Calculated properties

Formula	Space group	System	Theory	Remark	Result
a-SiO2 slab with 4.1 surface OH per nm²	-	tetrakis(dimethylamido)hafnium adsorbed on a full inhibitor layer of butylphosphonic acid (bound by BuPO3H2 + OH* → PC4H10O3* + H2O; 3.4 per nm²), less one molecule per cell,, 1.45 nm² surface unit cell	optB88-vdW//r2SCAN+rVV10	not checked against measurements; one patch of a glass that a learned potential made; the slab has a lower form	molecular adsorption energy (negative if bound) -1.76 eV
ZnInGaO4	R3m	N on O's site, on the 3a site with 3 Ga neighbours at a mean 1.91 Å	r2SCAN with HSE06 band edges	the host's gap may be too narrow; the carriers probably lie mostly on the host's atoms; this method missed its lab check	trap level Et − Ev (0/1-) 2.38 eV; trap depth Ec − Et (0/1-) 0.65 eV